Computed values

Within PET-OMat-S (machine-learned potential), Rb₂LiVS₄ in Fddd, No. 70 is found to have a formation energy of -1.20 eV per atom.
Al₄TeSeS₂ in P3m1, No. 156 was studied in DFT-LDA, where its formation energy equals -0.68 eV per atom.
PbZnTe₂ in I4/mcm, No. 140 was studied in PET-MAD-S 1.6 (machine-learned potential), where its formation energy equals -0.39 eV per atom.
Fe₃CoNi₈ in P2/m, No. 10 was studied in DFT (PBE), where its formation energy equals -0.08 eV per atom.
HfMoN₂O₂ in C2/m, No. 12 was studied in TPSS (remark: doubtful: it includes the strain energy of another functional's geometry), where its formation energy equals -1.56 eV per atom.
NaBaIn₃P₄ in P-43m, No. 215 was studied in RPBE+D3, where its formation energy equals -0.29 eV per atom.
PdNiGeSi in Pm was studied in PET-OMat-S (machine-learned potential), where its formation energy equals -0.37 eV per atom.
Within DFT (PBE), TbFe₆Sn₆ in Cmcm, No. 63 is found to have a formation energy of -0.11 eV per atom.
LuNbSi₂ in Pmc2₁, No. 26 was studied in DFT (PBE), where its formation energy equals -0.65 eV per atom.
Within MACE-MPA-0 (machine-learned potential), NaLaS₂ in R-3m, No. 166 is found to have a formation energy of -1.87 eV per atom.
SnSi7C8 in P3m1 was studied in PET-OMAD-S (machine-learned potential), where its formation energy equals -0.07 eV per atom.
Within DFT (PBEsol), Na₃TaSe₄ in I-43m, No. 217 (remark: doubtful: it includes the strain energy of another functional's geometry) is found to have a formation energy of -0.92 eV per atom.
Within PET-OMat-S (machine-learned potential), Mo₂Re₂S₇Se in P3m1, No. 156 (remark: doubtful: it includes the strain energy of another functional's geometry) is found to have a formation energy of -0.54 eV per atom.
CdZnPt₂F₁₂ in P-1, No. 2 was studied in PET-MAD-S 1.6 (machine-learned potential), where its formation energy equals -1.95 eV per atom.
Within DFT-LDA, VPtS₄ in P-3m1, No. 164 (remark: doubtful: it includes the strain energy of another functional's geometry) is found to have a formation energy of -0.71 eV per atom.
Within MACE-MPA-0 (machine-learned potential), MnPbSTe in R3m (remark: not the ground state; doubtful: it relaxed to a cell whose proportions differ from the given one's by over 8%) is found to have a formation energy of -0.36 eV per atom.